DFT results

HSE06 gives Ga4As3Bi (#215) a volume of 25 Å³ per atom.

PBEsol+D3(BJ) predicts that Ba2OHI (#2) (P-1 ordering, 57% unlike pairs) (remark: doubtful: it includes the strain energy of another functional's geometry) has an energy relative to the C2/m order of 8.350 meV/atom.